DFT results

Se3S5 (P1); rev-vdW-DF2; electron band mass 0.28 m0
PbLa2I2 (P-3m1), two-dimensional (2D) nanosheet, 3 layers; r2SCAN+rVV10; electron band mass 0.28 m0
NbLu2LaO7 (Cmcm); DFT (PBEsol) (remark: doubtful); electron band mass 2.05 m0
Rb2TeO2F4 (I4/m); r2SCAN+D4; electron band mass 0.87 m0
Y2C3N6 (C2/m); DFT (PBEsol); electron band mass 0.78 m0
CoSr3C3PN2 (Pm); DFT (PBEsol); electron band mass 1.04 m0
TeSeO4 (Ima2); DFT (PBEsol); electron band mass 0.46 m0
AuAlSeS (Cm); PBEsol+D3(BJ); electron band mass 0.21 m0
Na2Te2AsPO10 (P1); DFT (PBEsol) (remark: doubtful); electron band mass 1.41 m0
SnHgCs2Te4 (I-42m); SG4; electron band mass 0.36 m0
RbSrCl2Br (P4/mbm); sX-LDA; electron band mass 0.40 m0
Zn6Te5S (P31m); DFT (PBEsol); electron band mass 0.11 m0